Calculated properties

* P-6m2 GaSe(0001) on C2221 Y3TaO7(110): r2SCAN+rVV10 with HSE06 band edges valence offset (film less substrate) 1.50 eV, conduction offset (film less substrate) -1.78 eV
* orthorhombic K2PtS2(001) on top of cubic C(100): r2SCAN+rVV10 with HSE06 band edges valence offset (film less substrate) 1.40 eV, conduction offset (film less substrate) -1.50 eV
* cubic CdSe(110) on top of chalcopyrite CuInTe2(110): r2SCAN+rVV10 with HSE06 band edges valence offset (film less substrate) -1.01 eV, conduction offset (film less substrate) -0.455 eV
* tetragonal InGaSb2(100) [zincblende (110)] on top of tetragonal AlInP2(112) [zincblende (110)]: r2SCAN+rVV10 with HSE06 band edges valence offset (film less substrate) 0.727 eV, conduction offset (film less substrate) -1.35 eV